DFT results

HCHO adsorbed on Ru(0001) with an F precoverage of 11.8 nm⁻², in-plane cell area 1.02 nm²
functional: rev-vdW-DF2
remark: this method missed its lab check on clean surfaces
adsorption energy E_ads (negative = bound): -1.19 eV
change in adsorbate binding energy from the clean surface (positive = weakened, negative = strengthened): 0.20 eV

aniline adsorbed on α-quartz SiO2(0001) with 9.7 F per nm², coverage 0.70 × 10¹⁴ cm⁻², molecular state
functional: HSE06-D3//r2SCAN+rVV10
remark: not checked against measurements
adsorption energy (negative if bound): -0.56 eV

HCl adsorbed on Ni-terminated δ-Ni2Si(100) (axes b < a < c) precovered with 3.8 SiCl per nm², in-plane cell area 1.05 nm²
functional: rev-vdW-DF2
remark: this method missed its lab check on clean surfaces
adsorption energy E_ads (negative = bound): -0.72 eV

Rh(C2H4)2(acetylacetonate) adsorbed on the Rh(211) surface pre-covered by 5.6 CH3 species per nm², 1.78 nm² cell, acac: acetylacetonate
functional: r2SCAN+rVV10//rev-vdW-DF2
remark: the same calculation in rev-vdW-DF2 missed its lab check on clean surfaces; the slab's lower magnetic state isn't used
adsorption energy E_ads (negative = bound): -1.57 eV

XeF2 adsorbed on aminated monoclinic HfO2(001), with 3.8 bridging NH2 and 3.8 bridging OH per nm², coverage 0.95 per nm², intact
functional: r2SCAN+rVV10
remark: not checked against measurements; the surface is metastable, as it has a lower form; at best metastable, as a reacted form is lower in r2SCAN+rVV10
adsorption energy (negative if bound): -0.63 eV

CH3 on the Si-terminated tetragonal MoSi2(112) surface at an initial Cl coverage of 8.1 atoms/nm², in-plane cell area 1.24 nm²
functional: RPBE//rev-vdW-DF2
remark: the same calculation in rev-vdW-DF2 missed its lab check on clean surfaces; the surface itself rearranges; the layer rearranges into a higher form than its reference, and a lower one may exist; the layer has a lower arrangement that the search missed; may include a further rebuilding of the surface
adsorption energy E_ads (negative = bound): -1.31 eV
change in adsorbate binding energy from the clean surface (positive = weakened, negative = strengthened): 1.17 eV

Si2Cl6 adsorbed on H-terminated Ge(100)-(2×1) with one H per dimer atom, coverage 0.78 × 10¹⁴ cm⁻², molecular state
functional: RPBE-D3//r2SCAN+rVV10
remark: not checked against measurements
adsorption energy (negative if bound): -0.46 eV

SiH(CH3)3 adsorbed on Mo(110) with an I precoverage of 5.3 nm⁻², in-plane cell area 1.12 nm²
functional: rev-vdW-DF2
remark: this method missed its lab check on clean surfaces
adsorption energy E_ads (negative = bound): -0.32 eV

GaEt3 adsorbed on bare rutile TiO2(110), coverage 0.87 × 10¹⁴ cm⁻², molecular state
functional: ωB97M-V//r2SCAN+rVV10
remark: not checked against measurements; depends on the slab's thickness; at best metastable, as a reacted form is lower in r2SCAN+rVV10
adsorption energy (negative if bound): -1.37 eV

IrH(PF3)4(ads) on NH-precovered Ir(111) with a NH areal density of 5.6 × 10^14 cm⁻², in-plane cell area 1.61 nm²
functional: r2SCAN+rVV10//rev-vdW-DF2
remark: the same calculation in rev-vdW-DF2 missed its lab check on clean surfaces; the layer has a lower arrangement that the search missed; the search may have missed a lower arrangement of the layer
adsorption energy E_ads (negative = bound): -1.03 eV

GaMe3 adsorbed on GaN(10-10), with one F on each top Ga and one H on each top N, coverage 1.01 × 10¹⁴ cm⁻², molecular state
functional: RPBE-D3//r2SCAN+rVV10
remark: not checked against measurements; at best metastable, as a reacted form is lower in r2SCAN+rVV10
adsorption energy (negative if bound): -0.63 eV

CH3 adsorbed on Si-terminated IrSi(011) (axes b < a < c) precovered with 2.5 CH2CHCH2 per nm², in-plane cell area 1.57 nm²
functional: RPBE//rev-vdW-DF2
remark: the same calculation in rev-vdW-DF2 missed its lab check on clean surfaces; the layer rearranges into a higher form than its reference, and a lower one may exist
adsorption energy E_ads (negative = bound): -1.71 eV
change in adsorbate binding energy from the clean surface (positive = weakened, negative = strengthened): 0.59 eV